{"formula": "(100) PuOs2Si2 surface", "sg": "I4/mmm", "case": "t_film = 4.1 Å", "xc": "DFT-LDA", "surface energy σ [J m⁻²]": 2.53}
{"formula": "MnRhAsO", "sg": "P4/nmm", "case": "neutral Rh monovacancy, 32-atom supercell", "xc": "r2SCAN+rVV10", "density of states within about 0.4 eV of the Fermi energy [states/eV per atom]": 0.273, "total spin moment ms of the cell [μB]": 0.000, "max. atomic spin moment ms [μB]": 4.072}
{"formula": "Mg2BeCdS4", "sg": "R3m", "case": "neutral Mg-on-Be antisite (site 1 of 2), 64-atom cell, from the pure elements", "xc": "rev-vdW-DF2", "remark": "doubtful: it includes the strain energy of another functional's geometry", "ΔEf [eV]": -1.33}
{"formula": "MgSc3N", "sg": "P1", "case": "O substituting for N (site 2 of 2), 1 in 6", "xc": "DFT-LDA", "remark": "doubtful: it includes the strain energy of another functional's geometry", "energy of substitution [eV]": -2.07}
{"formula": "Cu2SiSeTe2", "sg": "Cmc21", "xc": "PET-OMat-S+D3(BJ) (machine-learned potential)", "heat of formation [eV atom⁻¹]": -0.06}
{"formula": "(100) HfMoGe surface", "sg": "Pnma", "case": "t_film = 13.9 Å", "xc": "rMS-RPBEl", "density of states within about 0.2 eV of the Fermi energy [states/eV per atom]": 0.516}
{"formula": "(10-10) NiAs-type CoS surface", "sg": "P63/mmc", "case": "t_film = 5.7 Å", "xc": "DFT (r2SCAN)", "work function φ [eV]": 5.37, "expt.": "CoS (P63/mmc): work function 4.21 eV (powder, UPS)"}
{"formula": "(101) Li6S2Se surface", "sg": "I4/mmm", "case": "t_film = 15.8 Å", "xc": "hybrid DFT (HSE06)", "theoretical min. direct gap [eV]": 4.386}
{"formula": "BaZrO3", "sg": "R-3c", "case": "Ta dopant on a Zr site, substituted fraction x = 1/6", "xc": "OFR2", "remark": "doubtful", "total spin moment ms of the cell [μB]": 0.254, "max. atomic spin moment ms [μB]": 0.095}
{"formula": "CrAl", "sg": "Fd-3m", "case": "neutral Cr monovacancy, Cr-rich limit, 32-atom supercell", "xc": "MS0", "ΔEf [eV]": 1.96}
{"formula": "Pb4Sn3S4Se3", "sg": "Cm", "xc": "DFT (PBEsol)", "unit cell dimension a [Å]": 7.245, "lattice parameter b [Å]": 4.187, "c-axis lattice parameter [Å]": 24.07}
{"formula": "MgGaAlO4", "sg": "Cm", "case": "Zn dopant on an Al site (6-fold site), substituted fraction x = 1/8", "xc": "DFT (PBEsol)", "total spin moment ms of the cell [μB]": 1, "max. atomic spin moment ms [μB]": 0.216}